Computed values

crystal	space group	case	method	result
intermetallic ZrHg	P4/mmm	-	DFT (r2SCAN)	shear modulus 49 GPa; Young's modulus 129 GPa
SrAl$_{2}$Ge$_{2}$O$_{8}$	P$\bar{3}$	-	hybrid DFT (HSE06)	theoretical band gap 5.73 eV
Ga$_{2}$GeTe	I$\bar{4}$2d	-	r2SCAN+rVV10	volume 26.1 Å³ per atom
Ag2GaAlTe4	I-4	(121) surface	DFT (r2SCAN)	surface energy 0.40 J/m²
CdZn15Be16Se32	I-4	-	B3LYP	energy of formation -0.94 eV per atom
intermetallic Zr$_{4}$TaAl$_{3}$	I4/mcm	(211) face	DFT (PBEsol)	surface energy 2.04 J/m²
NZP-type BaTi$_{4}$(PO$_{4}$)$_{6}$	-	point defect Sb$_\text{Ti}$	r2SCAN, against HSE06's band edges	defect's donor level, below the conduction-band bottom 1.11 eV; defect's acceptor level, above the valence-band top 3.54 eV; defect's deepest level, from the nearer band edge 1.11 eV; peak of the defect's emission 2.67 eV; defect's classical barrier to capture 1.96 eV
MgCdSe$_{2}$ (magnesium cadmium selenide)	P$\bar{4}$m2	-	r2SCANh	theoretical least direct gap 2.59 eV; density 4.46 g/cm³; energy above competing phases 5 meV/atom